DFT results

DFT (r2SCAN) run on Al_Zn-H complex near the a-HfO2/a-InGaZn4O7 interface, 2.3 Å into the amorphous InGaZn4O7 from interface 1 (remark: one site in one model; not checked against measurements) finished: ΔE_pass relative to H2 molecules, EF at mid-gap of a-InGaZn4O7 (negative = exothermic) = -1.15 eV